First-principles data

| compound | space group | case | method | result |
|---|---|---|---|---|
| hexagonal VN | P6̄m2 | Cdᵢ migration | r²SCAN | Q_B(Cd, TS) from Bader charge analysis 0.78 e; magnetic moment of Cd at the transition state 0.01 μB; relaxation volume at the saddle point 27.4 Å³; d_min(Cd-N) at the TS 1.94 angstrom; d_min(Cd-V) at the TS 2.20 angstrom |
| GaP | - | cadmium dopant on a gallium site neighboring the phosphorus vacancy (Cd_Ga–V_P), charge +2, atom: Cd with 3 P at 2.45 Å, part of the defect | r²SCAN | ground-state q_Bader(Cd) 0.54 e |
| orthorhombic Ni₂Si | Pnma | vacancy-assisted cadmium migration, on Ni's site, paired with a vacancy of Ni, axes b < a < c | r²SCAN | cadmium Bader net charge in the minimum-energy state 0.36 e; m_Cd, lowest-energy state 0 μB; ΔV_rel (ground state) 5.2 Å³; d_min(Cd-Ni) in the lowest-energy configuration 2.58 angstrom; d_min(Cd-Si) in the lowest-energy configuration 2.59 angstrom |
| TiSi2 | Cmcm | Cd migration by the vacancy mechanism, on Si's site, paired with a vacancy of Si, axes a < c < b | r²SCAN | Q_B(Cd, TS) from Bader charge analysis -0.16 e; magnetic moment of Cd at the transition state 0 μB; relaxation volume at the saddle point 3.5 Å³; d_min(Cd-Si) at the TS 2.56 angstrom; d_min(Cd-Ti) at the TS 2.75 angstrom |